Crystal	System	Theory	Remark	Result
Cl-terminated Si(110)	reaction SiCl2(g) + Cl* → SiCl3* (insertion in a surface bond) at a surface Si atom, 1.25 nm² slab cell	r2SCAN+rVV10	not checked against measurements; includes the strain of a crowded layer	activation energy with respect to the adsorbed reactant 1.17 eV; E_TS − E(separated reactants) 0.83 eV; E_a,rev 1.79 eV; ΔE‡_overall, largest rise from any state to a subsequent one 1.17 eV
Ge-terminated Si(001)-(2×1), clean apart from the reaction site, with Ge as the top atomic layer	reaction Si2H5* → SiH2* + SiH3* (decomposition of an adsorbed fragment; the group's SiH3 moves to a surface Ge atom that is three or more bonds from its site, and its Si atom bonds to a surface Ge atom that is two bonds from its site) at the two atoms of one dimer (Ge-Si2H5 and Ge-H), 2.36 nm² slab cell	HSE06-D3(BJ)//r2SCAN+rVV10	r2SCAN+rVV10 missed its lab check on barriers; a lower path may exist; a state with two lone dangling bonds may have a lower, spin-polarized form	activation energy 2.38 eV; E_a,rev 2.16 eV
a-Si3N4 surface bearing 4.3 NH2 groups and 4.3 NH groups per nm²	reaction N-H* + Ru(cymene)(chd) → N-Ru(chd)(cymene·H)* (Ru(cymene)(chd) = (1,3-cyclohexadiene)(p-cymene)ruthenium), lateral cell area: 1.16 nm²	r2SCAN+rVV10	this method missed its lab check on barriers; a lower path may exist; crowded by its periodic images; its edge-sharing tetrahedra may be unusually reactive; one patch of a glass that a learned potential made; the saddle may be that of another motion; the slab has a lower form	energy barrier with respect to the adsorbed state 1.76 eV; energy of the transition state with respect to the separated reactants 0.73 eV
silanol-terminated SiO2(101) in the α-cristobalite structure, α_OH = 4.9 OH/nm² (single silanols only)	reaction Si-O-H* + HfCl4 → Si-O-HfCl3* + HCl (next cycle's ligand exchange; following O-H* + SiCl4 → O-SiCl3* + HCl and then O-SiCl3* + H2O → O-SiCl2(OH)* + HCl and then O-SiCl2(OH)* + H2O → O-SiCl(OH)2* + HCl and then O-SiCl(OH)2* + H2O → O-Si(OH)3* + HCl; the grafted Si is bonded to one O of the surface), 1.63 nm² slab cell	ωB97M-V//r2SCAN+rVV10	r2SCAN+rVV10 missed its lab check on barriers	activation energy with respect to the adsorbed reactant 1.00 eV; E_TS − E(separated reactants) -0.60 eV; energy barrier of the reverse surface reaction, from adsorbed products 0.37 eV; overall activation energy, largest rise from any state to a later one, with desorption included 1.00 eV
clean silicon (001) 2×1 surface with one arsenic atom just beneath the site	reaction Si2H6(g) → Si2H5* + H* (dissociative adsorption) at the two atoms of one dimer (bare Si and bare Si), 2.36 nm² slab cell	r2SCAN+rVV10	this method missed its lab check on barriers; a lower path may exist	activation energy with respect to the adsorbed reactant 0.48 eV; E_TS − E(separated reactants) -0.10 eV; E_a,rev 2.26 eV; ΔE‡_overall, largest rise from any state to a subsequent one 0.48 eV
clean platinum (111) surface	reaction RuCpEt(CO)2 → Ru(C5H5)(CO)2* + Et* (RuCpEt(CO)2 = dicarbonyl(cyclopentadienyl)(ethyl)ruthenium), lateral cell area: 1.07 nm²	RPBE//r2SCAN+rVV10	r2SCAN+rVV10 missed its lab check on barriers; a lower path may exist; its electronic state is in doubt	energy barrier with respect to the adsorbed state 0.97 eV; energy of the transition state with respect to the separated reactants 1.15 eV
amorphous Ta2O5 surface bearing 4.7 OH groups per nm²	reaction O-H* + MoOF4 → O-MoF4(OH)*, lateral cell area: 1.27 nm²	HSE06-D3(BJ)//r2SCAN+rVV10	r2SCAN+rVV10 missed its lab check on barriers; a lower path may exist; a proton moves first, over the path's highest saddle; includes a surface proton's move; one patch of a glass that a learned potential made; other bonds change too; the slab has a lower form	energy barrier with respect to the adsorbed state 0.48 eV
clean TiN(100) surface	reaction GaMe3 → C3H8Ga* + H* (by C-H scission, on the surface's metal atoms; GaMe3 = trimethylgallium), lateral cell area: 1.16 nm²	rev-vdW-DF2//r2SCAN+rVV10	r2SCAN+rVV10 missed its lab check on barriers	energy barrier with respect to the adsorbed state 1.84 eV; energy of the transition state with respect to the separated reactants 0.63 eV
amorphous HfO2 surface bearing 6.7 OH groups per nm²	reaction C3H9OSi* + H* → C3H10OSi at a full inhibitor layer of chlorotrimethylsilane (bound by SiMe3Cl + H* → SiC3H9* + HCl; 2.5 per nm²), lateral cell area: 1.19 nm²	rev-vdW-DF2//r2SCAN+rVV10	r2SCAN+rVV10 missed its lab check on layers' densities and losses; one patch of a glass that a learned potential made	activation barrier 0.73 eV; reaction energy to the adsorbed products 0.72 eV; energy of reaction to the separated products 2.01 eV; energy required to desorb the gaseous product 1.30 eV
H-covered 2×2 AlN(0001) with adsorbed N adatoms	reaction NH2(g) + H* → NH3(g) (abstraction by a radical) at a surface N adatom, 1.00 nm² slab cell	ωB97M-V//r2SCAN+rVV10	r2SCAN+rVV10 missed its lab check on barriers; no saddle was found; the barrier may be largely the molecule's release from another site; the surface has already gained unpaired spins	activation energy with respect to the adsorbed reactant 2.17 eV
Ru(0001) with its terrace covered by 8.9 O per nm²	etch step *RuO + *O → RuO2(g) (the Ru is an adatom, and takes O from the terrace), lateral cell area of 1.01 nm²	RPBE//r2SCAN+rVV10	not checked against measurements	activation energy 0.48 eV; transition-state energy relative to the adsorbed products 0.77 eV
H/Ge(100)-(2×1) with H-Ge-Ge-H dimers	etch step (*Ge)2(*GeH)GeF + HF(g) → (*Ge)(*GeH)GeF2 + *GeH (HF breaking the Ge-Ge back bond), periodic slab with a lateral area of 1.28 nm²	RPBE//r2SCAN+rVV10	r2SCAN+rVV10 missed its lab check on barriers	reaction barrier measured from the adsorbed initial state 1.71 eV; energy of the transition state with respect to the infinitely separated reactants 1.51 eV; E_a,rev 1.08 eV
hydroxylated α-Al2O3(0001) surface (15.3 bridging OH nm⁻²)	reaction O-H* + SiMe3(NMe2) → O-SiMe3* + HNMe2 (first ligand exchange), 1.37 nm² slab cell	rev-vdW-DF2//r2SCAN+rVV10	r2SCAN+rVV10 missed its lab check on barriers; a higher saddle may lie on the way; a lower path may exist; no saddle was found; the by-product is still bonded	activation energy with respect to the adsorbed reactant 2.01 eV